orthorhombic Rb2NbO2N (Cmce); r2SCAN+rVV10; volume 20.7 Å³ per atom
triclinic (HF)3(NF3) (P1); r2SCAN+D4; magnetic moment 0.00 μB per atom
triclinic ordered Sr1.5Ca0.5SiS4 (P1); r²SCAN; density 3.00 g/cm³; cohesive energy 4.67 eV/atom
RhTe2 (Pnnm); r²SCAN; width of the hyperbolic range of photon energy 0.00 eV; chroma C* 8; lightness L* 73; redness a* 0.00; yellowness b* -8; least plasma energy over polarisations 3.74 eV